DFT results

crystal & system & theory & remark & result \\
\hline
an extra Sn atom in amorphous sp²-bonded BN & Fermi level at mid-gap & PBEsol on r2SCAN geometries & not checked against measurements; the glass is a bond-switching model; no lower charge was tried; the guest binds to a flaw of the glass in some cells; an electronic state is unsure; charge or spin leaves the guest in some cells & charge state with the lowest formation energy 0.00 e \\
H-passivated Si(100)-2×1 surface made up of H–Si–Si–H dimers & band of the Si-H stretch of SiH bonded to three Si (one mode per cell) at the reacting site after the step Si-H* + HfBr4 → Si-HfBr3* + HBr, supercell cross-section 1.2 nm² & rev-vdW-DF2 & the product may have lower forms & mean bond length ⟨r⟩ of the stretching bonds 1.502 Å \\
Ru(0001) slab with an ordered (2×2) overlayer of O adatoms in threefold hcp positions (¼ monolayer) & surface Ru atom (bonded to O and 9 Ru, and to F of the adsorbate; 1.1 Å below the adsorbate-free surface's top heavy atom) beside reacted SF6 (split into F3S (with no bond to the surface) and 3 × F (on Ru)), surface coverage 0.99 nm⁻² & r2SCAN on r2SCAN+rVV10 geometries & other products may be lower & ground-state partial charge on Ru from Bader analysis 0.40 e; Ru Bader charge (core-hole state, incl. hole charge) 0.07 e \\
vacant O site in amorphous Ga–Zn oxide (Ga:Zn = 5:1) & number of atoms: 174, sample index: 3 & r2SCAN + transition-state theory & a learned potential made the glass; not checked against measurements; corrected for the glass's own relaxation & Arrhenius Ea of defect diffusivity D, charge +2, 100–400 °C 1.49 eV; lg(D0 / cm² s⁻¹), charge state +2, Arrhenius fit over 100–400 °C -1.4 \\